DFT results

| Compound | Symmetry | Method | Result |
|---|---|---|---|
| Cu2Ga2Se3S | C2 | the study of doping limits (r2SCAN, against HSE06's band edges) | n-type doping limit below the conduction-band bottom 0.50 eV; p-type doping limit above the valence-band top -0.31 eV |
| Sr4Cu2O7 | P21/c | the study of doping limits (r2SCAN, against HSE06's band edges) | n-type doping limit below the conduction-band bottom -0.72 eV; p-type doping limit above the valence-band top 0.83 eV |
| carlfriesite (CaTe3O8) | - | the study of doping limits (r2SCAN+rVV10, against HSE06's band edges) | n-type doping limit below the conduction-band bottom 0.81 eV; p-type doping limit above the valence-band top 0.73 eV |
| Ag2Zn(CO3)2 | R-3 | the study of doping limits (r2SCAN, against HSE06's band edges) | n-type doping limit below the conduction-band bottom 1.19 eV |
| Ga5As3Te3 | Pmm2 | the study of doping limits (r2SCAN+rVV10, against HSE06's band edges) | n-type doping limit below the conduction-band bottom 0.15 eV; p-type doping limit above the valence-band top -0.79 eV |
| MgPSe2S | C2/m | the study of doping limits (r2SCAN+rVV10, against HSE06's band edges) | n-type doping limit below the conduction-band bottom 1.07 eV; p-type doping limit above the valence-band top 0.14 eV |
| Bi2GeO5 | Cmc21 | the study of doping limits (r2SCAN, against HSE06's band edges) | n-type doping limit below the conduction-band bottom 0.66 eV |
| spinel Y2CdS4 | Fd-3m | the study of doping limits (r2SCAN, against HSE06's band edges) | n-type doping limit below the conduction-band bottom -0.80 eV; p-type doping limit above the valence-band top 0.68 eV |
| gallium oxide (Ga2O3) | Pbcn | the study of doping limits (r2SCAN, against HSE06's band edges) | n-type doping limit below the conduction-band bottom -0.45 eV; p-type doping limit above the valence-band top 1.64 eV |
| hafnium carbodiimide (Hf(CN2)2) | Pbcn | the study of doping limits (r2SCAN, against HSE06's band edges) | n-type doping limit below the conduction-band bottom 0.38 eV; p-type doping limit above the valence-band top 0.83 eV; higher doping limit 0.83 eV |
| K2MgSnTe4 | I-42m | the study of doping limits (r2SCAN, against HSE06's band edges) | n-type doping limit below the conduction-band bottom 0.02 eV |
| CuCdAlTe3 | Cm | the study of doping limits (r2SCAN+rVV10, against HSE06's band edges) | n-type doping limit below the conduction-band bottom 0.81 eV; p-type doping limit above the valence-band top -0.10 eV |
| Cu2InAlS4 | I-4 | the study of doping limits (r2SCAN, against HSE06's band edges) | n-type doping limit below the conduction-band bottom 0.48 eV; p-type doping limit above the valence-band top -0.09 eV; lower doping limit -0.09 eV |
| AgGaTeS | Cc | the study of doping limits (r2SCAN+rVV10, against HSE06's band edges) | n-type doping limit below the conduction-band bottom 0.63 eV; p-type doping limit above the valence-band top -0.06 eV; higher doping limit 0.63 eV |
| BiCuOSe | P4/nmm | the study of doping limits (r2SCAN, against HSE06's band edges) | n-type doping limit below the conduction-band bottom 0.48 eV |
| Bi14WO24 | P1 | the study of doping limits (r2SCAN, against HSE06's band edges) | n-type doping limit below the conduction-band bottom 1.32 eV |